A surface O atom (bonded to Si, and to Hf of the adsorbate; 0.1 Å above the adsorbate-free surface's top heavy atom) beside the adsorbed product of the step O-H* + HfCp2Me2 → O-Hf(C5H5)2Me* + CH4 on hydroxylated α-cristobalite SiO$_{2}$(101) (single silanols, 4.9 OH/nm²) (coverage 0.61 × 10¹⁴ cm⁻²) was studied in PBEsol ΔSCF on r2SCAN+rVV10 geometries (remark: its lab check passed, but had no case like this; the product may have lower forms), where its O 1s XPS peak position on a binding-energy scale zeroed at the adsorbate-free surface's vacuum level and calibrated with one measured line equals 536.62 eV and its O 1s binding energy shift relative to the substrate peak equals -1.32 eV.